Compound, Space group, Method, Result, lab value
Sr2IrO4, I41/acd, r²SCAN, total magnetic moment per atom 0.14 μB per atom, "saturation moment per atom = 0.0071 μB (polycrystal, 5 K, weak ferromagnet, value at 70 kOe, magnetometry)"
Ba3 Ni1 O4, "R-3, #148", r2SCAN+U, average Bader charge of Ba 1.52 e; average Bader charge of Ni 0.95 e; average Bader charge of O -1.37 e, -